formula  symmetry  system  method  remark  result
4H-silicon carbide  -  Al_C, in its lowest form at each charge  HSE06  the same atoms are lower as another defect; not checked against measurements  lowest principal elastic dipole moment at charge 0 (positive sign: defect expands the lattice) 19.3 eV; second-largest principal component of the elastic dipole tensor for charge state 0 (positive if the defect expands the lattice) 28.7 eV; largest principal value of the elastic dipole tensor in charge state 0 (positive for lattice expansion) 31.3 eV
diamond cubic Si  Fd-3m  B on Si's site next to interstitial Si, in its lowest form at each charge  HSE06  -  lowest eigenvalue of the elastic dipole tensor in charge state -1, with the Fermi level at the VBM (positive for lattice expansion) -6.9 eV; P_2 (principal elastic dipole components ordered P_1 ≤ P_2 ≤ P_3, positive = expansive), q = -1, E_F = E_VBM -6.6 eV; P_1 in the -1 charge state for E_F = E_v (elastic dipole principal values ordered P_1 ≥ P_2 ≥ P_3, positive for dilatation of the crystal) 15.5 eV